r2SCAN predicts that Ba2Sr2Cu (space group P4/mmm) has a resistivity from phonons at 300 K (in the basal plane) of 51.43 μΩ cm, a resistivity from phonons at 300 K (along c) of 56.16 μΩ cm, an electron-phonon coupling constant λ of 0.248 and an electrons' mean free path at 300 K of 6.739 nm.

r2SCAN gives Ir2CuAl6 (space group P-3m1) a resistivity from phonons at 300 K (in the basal plane) of 13.14 μΩ cm, a resistivity from phonons at 300 K (along c) of 17.36 μΩ cm, an electron-phonon coupling constant λ of 0.532 and an electrons' mean free path at 300 K of 8.356 nm.

r2SCAN gives NiVP2 (space group P6_3/mmc) a resistivity from phonons at 300 K (in the basal plane) of 33.51 μΩ cm, a resistivity from phonons at 300 K (along c) of 17.10 μΩ cm, an electron-phonon coupling constant λ of 0.406 and an electrons' mean free path at 300 K of 5.999 nm.

r2SCAN gives Y2Ni2Te (space group P-6m2) a resistivity from phonons at 300 K (in the basal plane) of 63.27 μΩ cm, a resistivity from phonons at 300 K (along c) of 425.8 μΩ cm, an electron-phonon coupling constant λ of 0.552 and an electrons' mean free path at 300 K of 2.093 nm.

r2SCAN gives CaVB4 (space group P6/mmm) a resistivity from phonons at 300 K (in the basal plane) of 18.05 μΩ cm, a resistivity from phonons at 300 K (along c) of 46.85 μΩ cm, an electron-phonon coupling constant λ of 0.444 and an electrons' mean free path at 300 K of 6.089 nm.

r2SCAN gives TaTiMo3 (space group I4mm) a resistivity from phonons at 300 K (in the basal plane) of 9.744 μΩ cm, a resistivity from phonons at 300 K (along c) of 17.20 μΩ cm, an electron-phonon coupling constant λ of 0.467 and an electrons' mean free path at 300 K of 6.836 nm.

r2SCAN predicts that ZrCdCu (space group P-6m2) has a resistivity from phonons at 300 K (in the basal plane) of 113.3 μΩ cm, an electron-phonon coupling constant λ of 0.749 and an electrons' mean free path at 300 K of 2.903 nm.

r2SCAN gives ZrHfGa6 (space group P4/mmm) a resistivity from phonons at 300 K (in the basal plane) of 13.61 μΩ cm, a resistivity from phonons at 300 K (along c) of 13.51 μΩ cm, an electron-phonon coupling constant λ of 0.654 and an electrons' mean free path at 300 K of 6.984 nm.